Calculated properties

* short-circuited metal-insulator-metal stack (metal: W(110), insulator: wurtzite AlN(0001)), 8 cation planes thick, bcc W strained to fit the film, abrupt single-domain model, polarized from bottom to top, with one N vacancy in the layer of cation plane 4 from the bottom, one per 42 Å², neutral cell: r2SCAN+rVV10 (remark: not checked against measurements) distance from the vacancy to the nearest Al atom after relaxation 1.91 Å